Computed values

| formula | symmetry | theory | result |
|---|---|---|---|
| Fe6SiB2(121) surface | Immm, No. 71 | r2SCAN | surface energy 2.3 J/m² |
| V3Re2Ge | P6_3/mmc, No. 194 | r2SCAN | spin polarisation of the current, negative for the minority spin 0.00 %; lowest plasma frequency of any direction 2.36 eV; highest plasma frequency of any direction 3.02 eV; resistivity times mean free path 17.3 10⁻¹⁶ Ω m²; resistivity times mean free path, along the best axis 15.4 10⁻¹⁶ Ω m²; resistivity times mean free path, along the worst axis 22.8 10⁻¹⁶ Ω m² |